Q: What does PBEsol give for OII-HfO$_{2}$ (-1.2% (001) biaxial strain)?
A: The lowest ω$_{opt}$(Γ) (< 0 if imaginary) is 84.37 cm⁻¹, the average ε$_{∞}$ is 5.775 and the directionally averaged long-wavelength refractive index is 2.403.
In the lab, unstrained HfO2 (phase not stated) shows an electronic permittivity of 4 (from refractive index squared) and a refractive index of 1.95 (infrared).

Q: What does r2SCAN+D4 give for rhombohedral Zn$_{2}$Al$_{3}$InO$_{8}$ (space group #166)?
A: The V/N is 10.1 Å3/atom.

Task: estimate the RPA@r2SCAN result for rhombohedral Ta$_{2}$GaC (space group #166).
Answer: ΔH$_{f}$ -0.50 eV/atom

Q: What does HSE06+D3 give for H3SBr (space group R3m)?
A: The lowest ω$_{opt}$(Γ) (< 0 if imaginary) is 111.2 cm⁻¹.

Task: estimate the SevenNet-0 (machine-learned potential) result for rhombohedral Zr$_{3}$CN (space group #155).
Answer: lowest ω$_{opt}$(Γ) (< 0 if imaginary) 123.3 cm⁻¹

Q: What does Stillinger-Weber (force field) give for orthorhombic Zn$_{2}$Cd$_{3}$SSe$_{4}$ (space group #44) (-0.75% (001) biaxial strain)?
A: The V/N is 24.8 Å3/atom.

Q: What does PET-OMAD-S (machine-learned potential) give for orthorhombic SiSSe (space group #24)?
A: The V/N is 23.6 Å3/atom.

Task: estimate the r2SCAN result for tetragonal Mg$_{4}$AlSn (space group #123).
Answer: mass per unit volume 2.697 g cm⁻³, average nearest-neighbor distance 2.876 Å, cell length a 4.715 Å, c lattice constant 6.728 Å and average nearest-neighbor distance at the 8-coordinate Al site 2.866 Å

Q: What does r2SCAN+SOC give for monoclinic Si$_{5}$C$_{4}$Ge (space group #8)?
A: The density of states within about 0.2 eV of the Fermi energy is 0.088 states/eV per atom.

Q: What does SCAN+rVV10 give for trigonal SrMgO$_{2}$ (space group #152) (remark: doubtful: it includes the strain energy of another functional's geometry)?
A: The ΔH$_{f}$ is -2.97 eV/atom.

Q: What does PET-OMAD-S+D3(BJ) (machine-learned potential) give for monoclinic SnGeSe$_{4}$ (space group #12) ((100) biaxial strain, ε$_{∥}$ = +1.5%, ε$_{⊥}$ = 0) (remark: doubtful: it relaxed to a cell whose proportions differ from the given one's by over 8%)?
A: The strain energy E$_{s}$ is 4.630 meV/atom and the mean in-plane normal stress in the tension-positive convention is 2.217 GPa.

Q: What does SevenNet-0+D3(BJ) (machine-learned potential) give for trigonal Cs$_{3}$F$_{2}$Br (space group #164)?
A: The lowest ω$_{opt}$(Γ) (< 0 if imaginary) is 36.81 cm⁻¹.